SiH(CH3)3 on Mo(110) with 10.7 preadsorbed Si atoms per nm², 1.12 nm² cell / rev-vdW-DF2 / adsorbate C–Si bond length: 1.88 Å / adsorbate Si–H bond length: 1.51 Å